DFT results

| compound | system | method | remark | initial-state Zn 1s binding-energy shift (relative to its element's mean in the defect-free film) [eV] | initial-state Zn 1s binding-energy shift (relative to the same atom without the defect) [eV] |
|---|---|---|---|---|---|
| a-InGaZnO4 | Zn atom (bonded to 4 O; 3.95 Å from the defect) at interstitial H (charge -1; as a hydroxyl; nearest metals Zn at 2.4 Å, Ga at 2.6 Å, In at 2.6 Å, In at 2.9 Å and Zn at 3.2 Å) | r²SCAN | not checked against measurements; a learned potential made the glass; it may ionize in a larger cell; metals trap two of the electrons, and in HSE06 such forms are almost never as stable as charge +1; includes a lasting rearrangement of the glass; without the cell's charged background, about 0.2 eV higher per unit of positive charge; with the core hole its sign may differ | -0.30 | -0.15 |